Calculated properties

compound  space group  system  theory  atomic volume [Å3/atom]
intermetallic Ni<sub>3</sub>AgAu<sub>2</sub>In<sub>6</sub>  R-3  +4.5% (0001) biaxial strain  r2SCAN+SOC  20.9